First-principles data

a-SiO₂ with a surface OH coverage of 4.1 per nm², reaction O-H* + Ru(EtCp)2 → O-Ru(EtCp)* + EtCpH (Ru(EtCp)2 = bis(ethylcyclopentadienyl)ruthenium) at a full inhibitor layer of tris(dimethylamino)(methyl)silane (bound by SiMe(NMe2)3 + H* → SiC5H15N2* + C2H7N; 1.4 per nm²), less one molecule per cell,, cell footprint 1.45 nm², gas pressure set to 10 Pa by transition-state theory on r2SCAN+rVV10 (remark: not checked against measurements; one patch of a glass that a learned potential made; the product can fall back, so it assumes a further step that takes 1 s; the slab has a lower form; with estimated vibrations) -> base-10 logarithm of the per-site net rate in s⁻¹ at 150 °C, assuming no competing reactions -12.3, base-10 logarithm of the per-site net rate in s⁻¹ at 250 °C, assuming no competing reactions -11.5, base-10 logarithm of the per-site net rate in s⁻¹ at 350 °C, assuming no competing reactions -11.5
bare TiN(100), reaction Ru(tmm)(CO)3 → Ru(tmm)(CO)2* + CO* (Ru(tmm)(CO)3 = tricarbonyl(trimethylenemethane)ruthenium) at a full inhibitor layer of N,N-dimethylaniline (bound by PhNMe2 → C8H10N* + ½ H2; 2.2 per nm²), less one molecule per cell,, 1.78 nm² cell, gas at 10 Pa by transition-state theory on optB88-vdW//r2SCAN+rVV10 (remark: not checked against measurements; its electronic state is in doubt; the product can fall back, so it assumes a further step that takes 1 s; with estimated vibrations) -> base-10 logarithm of the per-site net rate in s⁻¹ at 150 °C, assuming no competing reactions -2.7, base-10 logarithm of the per-site net rate in s⁻¹ at 250 °C, assuming no competing reactions -4.8, base-10 logarithm of the per-site net rate in s⁻¹ at 350 °C, assuming no competing reactions -6.2
bare Ru(0001), reaction Ru(tmm)(CO)3 → C7H5O3Ru* + H* (by C-H scission; Ru(tmm)(CO)3 = tricarbonyl(trimethylenemethane)ruthenium) at a full inhibitor layer of 1,3-dimethylimidazol-2-ylidene (bound by IMe → C5H7N2* + ½ H2; 3.8 per nm²), 1.57 nm² cell, gas at 10 Pa by transition-state theory on r2SCAN+rVV10 (remark: not checked against measurements; from a constrained structure, not a true saddle; the final products' energy is unknown; with estimated vibrations) -> base-10 logarithm of the per-site net rate in s⁻¹ at 150 °C, assuming no competing reactions -43.1, base-10 logarithm of the per-site net rate in s⁻¹ at 250 °C, assuming no competing reactions -35.1, base-10 logarithm of the per-site net rate in s⁻¹ at 350 °C, assuming no competing reactions -29.6
a-HfO₂ with a surface OH coverage of 6.7 per nm², reaction WF6 → WF5* + F*, cell footprint 1.19 nm², gas pressure set to 10 Pa by transition-state theory on ωB97M-V//r2SCAN+rVV10 (remark: r2SCAN+rVV10 missed its lab check on sticking probabilities; a higher saddle may lie on the way; includes a rearrangement of the surface; one patch of a glass that a learned potential made; other bonds change too; the product can fall back, so it assumes a further step that takes 1 s) -> base-10 logarithm of the per-site net rate in s⁻¹ at 150 °C, assuming no competing reactions -5.1, base-10 logarithm of the per-site net rate in s⁻¹ at 250 °C, assuming no competing reactions -4.0, base-10 logarithm of the per-site net rate in s⁻¹ at 350 °C, assuming no competing reactions -3.2, base-10 logarithm of the per-site net rate in s⁻¹ at 450 °C, assuming no competing reactions -2.7
amorphous Si₃N₄ film surface with NH₂ and NH site densities of 4.3 and 4.3 nm⁻², respectively, reaction Ru(tmm)(CO)3 → Ru(tmm)(CO)2* + CO (Ru(tmm)(CO)3 = tricarbonyl(trimethylenemethane)ruthenium) at a full inhibitor layer of benzoic acid (bound by PhCOOH + NH2* → C7H5O2* + NH3; 4.3 per nm²), less one molecule per cell,, cell footprint 1.16 nm², gas pressure set to 10 Pa by transition-state theory on ωB97M-V//r2SCAN+rVV10 (remark: not checked against measurements; a higher saddle may lie on the way; from a constrained structure, not a true saddle; its edge-sharing tetrahedra may be unusually reactive; one patch of a glass that a learned potential made; the slab has a lower form; with estimated vibrations) -> base-10 logarithm of the per-site net rate in s⁻¹ at 150 °C, assuming no competing reactions -26.8, base-10 logarithm of the per-site net rate in s⁻¹ at 250 °C, assuming no competing reactions -21.7, base-10 logarithm of the per-site net rate in s⁻¹ at 350 °C, assuming no competing reactions -18.2
Mo(110) (clean surface), reaction [C4H4N]* + MoO2Cl2 → Cl* + [C4H4N]MoO2Cl* at a full inhibitor layer of pyrrole (bound by pyrrole → C4H4N* + ½ H2; 4.6 per nm²), cell footprint 1.54 nm², gas pressure set to 10 Pa by transition-state theory on optB88-vdW//r2SCAN+rVV10 (remark: not checked against measurements; from a constrained structure, not a true saddle; the adsorbed precursor is ionized, so this holds only at about one per cell; the product can fall back, so it assumes a further step that takes 1 s; with estimated vibrations) -> base-10 logarithm of the per-site net rate in s⁻¹ at 250 °C, assuming no competing reactions -11.3, base-10 logarithm of the per-site net rate in s⁻¹ at 400 °C, assuming no competing reactions -12.0, base-10 logarithm of the per-site net rate in s⁻¹ at 550 °C, assuming no competing reactions -12.4
W(110) (clean surface), reaction [C5H4N]* + Hf(NMe2)4 → NMe2* + [C5H4N]Hf(NMe2)3* (Hf(NMe2)4 = tetrakis(dimethylamido)hafnium) at a full inhibitor layer of pyridine (bound by pyridine → C5H4N* + ½ H2; 4.7 per nm²), cell footprint 1.48 nm², gas pressure set to 10 Pa by transition-state theory on optB88-vdW//r2SCAN+rVV10 (remark: not checked against measurements; from a constrained structure, not a true saddle; the final products' energy is unknown; with estimated vibrations) -> base-10 logarithm of the per-site net rate in s⁻¹ at 150 °C, assuming no competing reactions -54.1, base-10 logarithm of the per-site net rate in s⁻¹ at 250 °C, assuming no competing reactions -45.1, base-10 logarithm of the per-site net rate in s⁻¹ at 350 °C, assuming no competing reactions -38.9
amorphous Al2O3 with 7.2 OH per nm², reaction Mo(C6H6)2 → Mo(C6H6)* + C6H6 at a full inhibitor layer of acetic acid (bound by AcOH + OH* → C2H3O2* + H2O; 5.4 per nm²), less one molecule per cell,, 1.11 nm² cell, gas at 10 Pa by transition-state theory on HSE06-D3(BJ)//r2SCAN+rVV10 (remark: not checked against measurements; a lower path may exist; a structure isn't fully relaxed; an unconfirmed saddle; one patch of a glass that a learned potential made; the reference layer relaxed to a lower form; the separated products may be too high; the slab has a lower form; with estimated vibrations) -> base-10 logarithm of the per-site net rate in s⁻¹ at 150 °C, assuming no competing reactions -24.1, base-10 logarithm of the per-site net rate in s⁻¹ at 250 °C, assuming no competing reactions -18.8, base-10 logarithm of the per-site net rate in s⁻¹ at 350 °C, assuming no competing reactions -15.3
wurtzite CoO(0001) with 5.7 bridging OH per nm² (a model of cobalt's native oxide), reaction [C6H6N]* + Hf(NMe2)4 → NMe2* + [C6H6N]Hf(NMe2)3 (Hf(NMe2)4 = tetrakis(dimethylamido)hafnium) at a full inhibitor layer of aniline (bound by aniline + OH* → C6H6N* + H2O; 3.6 per nm²), less one molecule per cell,, 1.40 nm² cell, gas at 10 Pa by transition-state theory on rev-vdW-DF2//r2SCAN+rVV10 (remark: not checked against measurements; a higher saddle may lie on the way; from a constrained structure, not a true saddle; in the adsorbed product the ligand only bridges to the surface; the products lie above the transition state; the top may be a constrained point on the way into the layer; this method nearly closes the oxide's gap; with estimated vibrations) -> base-10 logarithm of the per-site net rate in s⁻¹ at 150 °C, assuming no competing reactions -1.1, base-10 logarithm of the per-site net rate in s⁻¹ at 250 °C, assuming no competing reactions -1.9, base-10 logarithm of the per-site net rate in s⁻¹ at 350 °C, assuming no competing reactions -2.4
Cu(111) (clean surface), reaction C2H5* + H2O → C2H6 + OH* at a full inhibitor layer of iodoethane (bound by EtI → C2H5* + I*; 2.7 per nm²), cell footprint 1.48 nm², gas pressure set to 10 Pa by transition-state theory on optB88-vdW//r2SCAN+rVV10 (remark: r2SCAN+rVV10 missed its lab check on layers' densities and losses) -> base-10 logarithm of the per-site net rate in s⁻¹ at 150 °C, assuming no competing reactions -3.6, base-10 logarithm of the per-site net rate in s⁻¹ at 250 °C, assuming no competing reactions -2.7, base-10 logarithm of the per-site net rate in s⁻¹ at 350 °C, assuming no competing reactions -2.1, base-10 logarithm of the per-site net rate in s⁻¹ at 450 °C, assuming no competing reactions -1.6